Simulation summary

| compound | space group | theory | remark | result |
|---|---|---|---|---|
| tetragonal Ca3FeAlZr2SiO12 | I-42d, tetragonal | r2SCAN+U | - | NN Si–O separation 1.64 angstrom; NN Al–O separation 1.78 angstrom; NN Fe–O separation 1.88 angstrom; NN Zr–O separation 2.06 angstrom; NN Ca–O separation 2.37 angstrom |
| hexagonal Laves phase HoMg2 | - | DFT (r2SCAN) | - | reflectance at 450 nm 55 %; reflectance at 550 nm 47 %; reflectance at 633 nm 51 %; reflectance at 650 nm 54 % |
| orthorhombic La2MgRu | Cmcm, orthorhombic | r2SCAN+rVV10 | - | NN Mg–Ru separation 2.72 angstrom; NN La–Ru separation 2.77 angstrom |
| orthorhombic Ba2AuSb3 | Fmmm, orthorhombic | r2SCAN+rVV10 | - | 5p-projected electron count per Sb site in the occupied bands 4.0; antimony 5p band centre (filled states only, Fermi level at zero) -2.58 eV |
| Ce2CdN2Te2 | P42/nmc | DFT (r2SCAN) | - | electric field gradient (EFG) Vzz at tellurium nuclei -18.8 ×10²¹ V/m²; electric field gradient asymmetry η at the tellurium nucleus 0.36 |
| monoclinic TlAsOF4 | P21/c, monoclinic | DFT (r2SCAN) | - | energy above the ground-state hull 0.0 meV per atom; cohesive energy per atom 3.70 eV per atom; mass density 5.65 g cm⁻³; ΔHf (incl. SOC) -2.054 eV per atom |
| orthorhombic MnNiAu | Cmcm, orthorhombic | DFT (r2SCAN) | - | magnitude of the Ni quadrupole coupling constant 5.61 MHz; frequency of the uppermost Ni NQR line 2.81 MHz |
| tetragonal Sr3Zn2O4Cl2 | I4/mmm, tetragonal | DFT (r2SCAN) | - | NN Zn–O separation 2.03 angstrom; NN Sr–O separation 2.58 angstrom; NN Zn–Cl separation 2.71 angstrom |
| orthorhombic C5H5AgClN3O3 | P21212, orthorhombic | r2SCAN+rVV10 shifted to the HSE06 gap | - | refractive index along the a axis at 589 nm 1.77; real part of the refractive index for E ∥ b at 589 nm 1.82; nc(589 nm) 1.92 |
| tetragonal Ni12Ga3Sn | P4/mmm, tetragonal | DFT (r2SCAN) | - | formation enthalpy -0.23 eV per atom |
| tetragonal YbCoGa5 | P4/mmm, tetragonal | DFT (r2SCAN) | metallic, and in good metals electrons carry most of the heat | Pugh ratio (K/G) 1.45; longitudinal wave speed cL 4.62 km s⁻¹; shear-wave speed cs 2.77 km s⁻¹; average sound velocity 3.07 km s⁻¹; Debye temperature 358 K; κL,min 0.87 W/mK |
| rhombohedral V3WTe7Se | R3m, rhombohedral | r2SCAN+rVV10 | - | theoretical band gap with SOC 0.00 eV |